With PBEsol on HSE06 geometries, we obtain for hafnium-site calcium paired with hafnium-site tungsten in monoclinic HfO2 (charge -2, spin 1, about C1 symmetry, nucleus: O with 2 Hf at 2.04 to 2.09 Å and 1 W at 2.07 Å, 2.07 Å from the atom with the most spin) a ¹⁷O Fermi contact term of 3.06 MHz, a uniaxial hyperfine constant b of the oxygen-17 nucleus (A∥ = a + 2b) of -2.44 MHz, a ¹⁷O quadrupole coupling constant of -2.72 MHz and a net spin within the atom's Voronoi cell of 0.086 electrons.